First-principles data

formula & case & theory & remark & result \\
\hline
adsorbed CH$_3$CCHNCH$_3$ on θ-CuAl$_2$(101) with mixed Al/Cu termination & - & optB88-vdW//rev-vdW-DF2 & the same calculation in rev-vdW-DF2 missed its lab check; the surface itself rearranges & energy of formation from CH$_4$(g), NH$_3$(g) and H$_2$(g) 3.39 eV \\
NH2 adsorbed on Mo(321) precovered with 1.2 PhEt per nm² & 1.67 nm² cell, PhEt: ethylbenzene & r2SCAN+rVV10//rev-vdW-DF2 & the same calculation in rev-vdW-DF2 missed its lab check on clean surfaces & formation energy relative to NH$_3$(g) and H$_2$(g) -1.81 eV \\
SiH3 adsorbed on Ru/Si-terminated CsCl-type RuSi(110) precovered with 6.2 CO per nm² & periodic surface cell of 0.97 square nanometres & optB88-vdW//rev-vdW-DF2 & the same calculation in rev-vdW-DF2 missed its lab check on clean surfaces & formation energy relative to SiH$_4$(g) and H$_2$(g) -0.90 eV; coverage-induced change in adsorption energy from the clean surface (positive if weaker) 0.30 eV \\
CH$_3$O adsorbed on Ru(10$\bar{1}$5) with a precoverage of 5.9 C$_2$H$_5$ nm⁻² & periodic surface cell of 1.35 square nanometres & RPBE//rev-vdW-DF2 & the same calculation in rev-vdW-DF2 missed its lab check on clean surfaces; the layer rearranges into a higher form than its reference, and a lower one may exist; the layer has a lower arrangement that the search missed; the search may have missed a lower arrangement of the layer & energy of formation from CH$_4$(g), H$_2$O(g) and H$_2$(g) 2.29 eV; coverage-induced change in adsorption energy from the clean surface (positive if weaker) 1.63 eV \\
CH$_2$CH$_2$I adsorbed on a (111) iridium surface already carrying 1.9 ethylcyclopentadienyl ligands per square nanometer & periodic surface cell of 1.61 square nanometres & r2SCAN+rVV10//rev-vdW-DF2 & the same calculation in rev-vdW-DF2 missed its lab check on clean surfaces & energy of formation from CH$_4$(g), HI(g) and H$_2$(g) 0.68 eV \\
vacant oxygen site near the boundary between amorphous Al$_2$O$_3$ and the ($\bar{2}$01) face of β-phase Ga$_2$O$_3$ & 3.1 Å into the amorphous Al2O3 from interface 1, at a site bonded to 3 Al, Fermi level at the VBM of β-Ga2O3, against O2 molecules & HISS & one site in one model; a lower structure may be missing; not checked against measurements & E$_{form}$(q = +2) -3.99 eV \\
CH$_3$C(CH$_3$)CH$_3$ adsorbed on the Si-terminated (112) surface of tetragonal WSi$_2$ precovered with Si at 14.5 nm⁻² & periodic surface cell of 1.24 square nanometres & rev-vdW-DF2 & this method missed its lab check on clean surfaces; the surface itself rearranges; the layer rearranges into a lower form than its reference; an adsorbed state may be short-lived; the search may have missed a lower arrangement of the layer & formation energy relative to CH$_4$(g) and H$_2$(g) 1.16 eV; coverage-induced change in adsorption energy from the clean surface (positive if weaker) -0.05 eV \\
C replacing Si near the SiO$_2$/4H-SiC interfaces on both polar faces (model 3) & 1.6 Å into the 4H-SiC from interface 2, the C face, (000-1), of 4H-SiC against SiO2, at a site bonded to 4 C, Fermi level at the VBM of 4H-SiC, against graphite and Si & HISS & one site in one model; not checked against measurements & E$_{form}$(q = +2) 1.20 eV; E$_{form}$(q = +1) 1.60 eV; E$_{form}$(q = 0) 1.86 eV; E$_{form}$(q = -1) 6.10 eV \\
a-InGaZnO (In:Ga:Zn = 1:1:2) with one O atom replaced by F & parent site O, CN = 3: Ga 1.82 Å, Zn 1.96 Å, Zn 1.97 Å, Fermi level: CBM, references: ½F$_2$, ½O$_2$ & HSE06 (relaxed in HSE06) & a learned potential made the glass; not checked against measurements; one site in one model; includes a lasting rearrangement of the glass & E$_{form}$, charge state -1 1.10 eV \\
Al vacancy near the interface of SiO$_2$ on the polar faces of Al$_{0.25}$Ga$_{0.75}$N & 0.6 Å into the Al0.25Ga0.75N from interface 1, the metal face, (0001), of Al0.25Ga0.75N against SiO2, at a site bonded to 3 N + 1 O, Fermi level at the VBM of Al0.25Ga0.75N, against fcc Al & r2SCAN & one site in one model; a broken-symmetry spin state; not checked against measurements & E$_{form}$(q = 0) 7.72 eV \\
adsorbed CH$_3$N(CH$_3$)CH$_2$CHNCH on Al-terminated NiAl(100) & - & RPBE//rev-vdW-DF2 & the same calculation in rev-vdW-DF2 missed its lab check & energy of formation from CH$_4$(g), NH$_3$(g) and H$_2$(g) 6.02 eV \\
atomic Si adsorbed on Si-terminated Mo3Si(110) precovered with 5.9 O per nm² & 1.35 nm² cell & rev-vdW-DF2 & this method missed its lab check on clean surfaces & formation energy relative to SiH$_4$(g) and H$_2$(g) -0.34 eV; coverage-induced change in adsorption energy from the clean surface (positive if weaker) 0.23 eV \\